Simulation summary

orthorhombic NbRbTeO6 (space group No. 74), V_O^× center, oxygen-rich environment; r²SCAN; formation energy 2.3 eV
Nb20Co3Pt6Al (space group Pm), neutral Co vacancy, Co-rich; r²SCAN; formation energy 2.2 eV